Calculated properties

crystal; symmetry; case; method; remark; ω_max(Γ) [1/cm]
Cs4BeBi2; R-3m; -; DFT-r2SCAN; without LO-TO splitting; 654
Hf2Si (dihafnium silicide); I4/mcm; uniaxial strain ∥ [110]: +2%; DFT-HSE06; without LO-TO splitting; 343
CaZr2TeO8; Cmmm; (001) in-plane biaxial strain of +3%; SevenNet-l3i5+D3(BJ) (machine-learned potential); without LO-TO splitting; 719
BSi2P; I-42d; at 6 GPa; PBEsol+D3; without LO-TO splitting; 827
HfTa2Pt2S10; C2/m; (100) in-plane biaxial strain of +1.5%; r2SCAN+D3(BJ); without LO-TO splitting; 374
ordered Ga0.75Al0.25N; I-42m; -4.5% [001] uniaxial strain, lateral dimensions fixed; DFT-PBEsol; without LO-TO splitting; 749
ordered Mg0.5Cd0.5Te; I-42d; -; DFT-PBEsol; without LO-TO splitting; 256
RhCuTe4; P2/m; uniaxial strain ∥ [100]: -0.8%; SevenNet-l3i5 (machine-learned potential); without LO-TO splitting; 187